At the r2SCAN level, GeSiO₄ (No. 152) shows a band gap's slope at 300 K (by vibrations at a fixed lattice) of -1.09 meV/K, a band gap's zero point shift (by vibrations at a fixed lattice) of -689 meV and a band gap's shift at 300 K (by vibrations at a fixed lattice) of -888 meV.
At the r2SCAN level, LaCoAl₄ (No. 51) shows a mean linear thermal expansion (100 K) of 5.9 ppm/K, a mean linear thermal expansion (200 K) of 9.5 ppm/K, a mean linear thermal expansion (300 K) of 10.6 ppm/K, a mean linear thermal expansion (400 K) of 11.1 ppm/K, a mean linear thermal expansion (500 K) of 11.3 ppm/K and a mean linear thermal expansion (700 K) of 11.6 ppm/K.
At the r2SCAN level, YScSi₂O₇ (No. 5) (at 300 kelvin) shows a median free path (heat carriers) of 43 nm, a median speed (heat carriers) of 3.6 km/s and a median lifetime (heat carriers) of 8.9 ps.
According to HSE06, RbTl(SO₄)₂ (No. 155) has an electronic permittivity of 2.73, a refractive index of 1.65, a birefringence of 0.016, a reflectance below the gap of 0.061 and an electronic polarisability of 15.7 Å³ per formula unit.
According to r2SCAN+rVV10, BiInSe₃ (No. 160) (at 300 kelvin) has a cubic forces at classical thermal displacements percent of harmonic of 19, a four phonon percent of heat carrying phonons scattering of 11 and a tunnelling percent of conductivity of 13.
According to r2SCAN, Cs₂NaTlF₆ (No. 225) (at 300 kelvin) has a cubic forces at classical thermal displacements percent of harmonic of 29, a four phonon percent of heat carrying phonons scattering of 13 and a tunnelling percent of conductivity of 21.
According to r2SCAN, caesium permanganate (CsMnO₄) (No. 62) has an isochoric specific heat at 298 K of 0.441 J/(g K).
According to r2SCAN+rVV10, Sn2GeTe3 (Immm) (remark: has imaginary modes) has a most imaginary phonon frequency of -85 cm-1.
According to r2SCAN, β′-Mg₉Si₅ has a mean phonon frequency of 218 cm-1, a Debye temperature of the mean phonon frequency of 418 K, a widest phonon gap of 0 cm-1, a zero point energy of 40.6 meV/atom and an isochoric specific heat at 298 K of 0.880 J/(g K).
According to HSE06 with spin–orbit coupling, mobile electrons in Pt₅InAs (No. 123) has a highest power factor over relaxation time (300 K) of 0.44 ×10¹⁰ W/(m K² s), a highest power factor over relaxation time (600 K) of 2.4 ×10¹⁰ W/(m K² s) and a highest power factor over relaxation time (900 K) of 5.9 ×10¹⁰ W/(m K² s).
At the HSE06 with spin–orbit coupling level, electrons in Ag2MgSiSe3S (Cm) shows a highest power factor over relaxation time (300 K) of 1.8 ×10¹⁰ W/(m K² s), a highest power factor over relaxation time (600 K) of 4.9 ×10¹⁰ W/(m K² s) and a highest power factor over relaxation time (900 K) of 8.7 ×10¹⁰ W/(m K² s).
According to HSE06, BaYCuTe₂Se (No. 63) has an electronic permittivity of 7.39, a refractive index of 2.72, a birefringence of 0.104, a reflectance below the gap of 0.213 and an electronic polarisability of 28.0 Å³ per formula unit.